DFT results

surface reaction CH3NH_ads → CH3N_ads + H_ads on single-crystal Mo(111) | harmonic transition-state theory on optB88-vdW//rev-vdW-DF2 (remark: the same calculation in rev-vdW-DF2 missed its lab check on barriers) | log10 k_fwd (s⁻¹) at 200 °C 4.4 | log10 k_fwd (s⁻¹) at 300 °C 6.0 | log10 k_fwd (s⁻¹) at 400 °C 7.2 | 300 °C reverse rate constant per site at unit coverages, log10(k/s⁻¹) 2.3
elementary step BH2N(C(CH3)(NCH3))(CH3)* → BHN(C(CH3)(NCH3))(CH3)* + H* on the (0001) surface of ruthenium | harmonic transition-state theory on rev-vdW-DF2 (remark: this method missed its lab check on barriers) | log10 k_fwd (s⁻¹) at 200 °C 12.3 | log10 k_fwd (s⁻¹) at 300 °C 12.5 | log10 k_fwd (s⁻¹) at 400 °C 12.7 | 300 °C reverse rate constant per site at unit coverages, log10(k/s⁻¹) 10.7 | reactive sticking coefficient at 300 °C (log10) 0.0
reaction Rh(cyclo[CH2CH2CHCHCH2CHCHCH])(EtCp)* → Rh(EtCp)* + cyclo[CH2CH2CHCHCH2CHCHCH]* on Rh(211) | harmonic transition-state theory on RPBE//rev-vdW-DF2 (remark: close to its periodic image, so may depend on the cell's size; the barrier may be far too high, as the path may not begin at the reactant's lowest pose) | log10 k_fwd (s⁻¹) at 200 °C 6.0 | log10 k_fwd (s⁻¹) at 300 °C 7.3 | log10 k_fwd (s⁻¹) at 400 °C 8.2 | 300 °C reverse rate constant per site at unit coverages, log10(k/s⁻¹) -6.1